{"formula": "(001)-oriented tetragonal P4mm BaTiO3 sandwiched between SrO-terminated SrRuO3(001) (bottom) and Ag(001) (top), with the electrodes shorted", "case": "17 cation planes thick, ending in TiO2, cubic perovskite SrRuO3 and fcc Ag strained to fit the film, abrupt single-domain model, polarized away from the top interface, at the interface that the polarization points away from", "xc": "r²SCAN+rVV10", "remark": "not checked against measurements", "density of atomic contacts across the interface between film-side O and electrode-side Ag [per nm²]": 12.7, "smallest interatomic separation between film-side O and electrode-side Ag [Å]": 2.34, "mean separation of film O and electrode Ag atoms in contact across the interface [Å]": 2.34, "density of atomic contacts across the interface between film-side Ti and electrode-side Ag [per nm²]": 25.4, "smallest interatomic separation between film-side Ti and electrode-side Ag [Å]": 3.20, "mean separation of film Ti and electrode Ag atoms in contact across the interface [Å]": 3.20}